We ran MACE-MPA-0 (machine-learned potential) on Al$_6$CuLi$_3$Ni$_2$Zr$_6$ [P-6, No. 174] and found that its formation energy from the elements is -0.3 eV atom⁻¹.
We ran DFT-PBEsol on Na2AgCl3 [Immm] (remark: doubtful) and found that its directional harmonic mean hole mass ⟨1/m$_h$*⟩⁻¹ is 1.389 m_0.
When the orthorhombic ruthenium diboride (100) surface (7.1 Å thick film) is calculated with DFT-PBEsol, the WF is 5.0 eV.
We ran DFT-HSE06 on platinum substituting for iridium (PtIr) (5-fold site) in SnIr$_2$LaGe [Cmme, No. 67] (1 in every 12 substituted) and found that its density of electronic states g(E) within roughly 0.4 eV on either side of the Fermi level is 0.422 states/eV per atom.